First-principles data

Within AM05, HfCuAg (I4mm, No. 107) is found to have a V/N of 16.2 Å³/atom.
Ag2ZnSiS3Se (Cm, No. 8) (using the Ag2CdSiS3Se cell parameters) was studied in HSE06 hybrid DFT (remark: without LO-TO splitting), where its maximum zone-center phonon frequency (no LO-TO splitting) equals 467 cm^-1.
Within DFT (PBEsol), Ti2TaNbRu4 (P4/mmm) is found to have a formation energy from the elements of -0.50 eV per atom.
Within PET-OMat-S+D3(BJ) (machine-learned potential), In2AlGaS4 (C2) is found to have a formation energy from the elements of -0.76 eV per atom.
Within HSE06 hybrid DFT, In2GaAlAs3P (Cm, No. 8) is found to have a V/N of 24.9 Å³/atom.
WCu4 (I4/m, No. 87) was studied in r2SCAN+SOC, where its density of states N(E) averaged over approximately E_F ± 0.2 eV equals 0.631 states/eV per atom.
InGa3Al2P6 (Cm, No. 8) was studied in HISS+SOC, where its V/N equals 20.9 Å³/atom.
RhAgCu2 (Fm-3m, No. 225) was studied in PET-MAD-S 1.6 (machine-learned potential), where its V/N equals 13.5 Å³/atom.
Within HSE06+D3(BJ), PtBr3I (C2/m, No. 12) is found to have a calculated VBM–CBM gap of 0.97 eV.
Within BEEF-vdW, LaOI (P4/nmm, No. 129) is found to have a formation energy from the elements of -2.97 eV per atom.
Within r2SCAN+SOC, In3Al3P2Sb4 (P3m1, No. 156) is found to have a formation energy from the elements of -0.27 eV per atom.
Within r2SCAN+D3(BJ), WMo3Se8 (P-6m2, No. 187) (remark: without LO-TO splitting) is found to have a maximum zone-center phonon frequency (no LO-TO splitting) of 357 cm^-1.
AsPTe3 (Cm, No. 8) was studied in r2SCAN+rVV10, where its calculated VBM–CBM gap equals 0.26 eV.
Li2TlAsBr6 (R-3, No. 148) was studied in MACE-MPA-0 (machine-learned potential), where its formation energy from the elements equals -1.12 eV per atom.
InGa2AlN2As2 (Pm) (at 4 GPa) was studied in DFT (PBEsol) (remark: without LO-TO splitting), where its maximum zone-center phonon frequency (no LO-TO splitting) equals 604 cm^-1.
Sc2InAlN4 (Pm) (+0.5% biaxial strain in the (010) plane) was studied in GW (G0W0 from HSE06), where its calculated E_g (direct) equals 3.292 eV.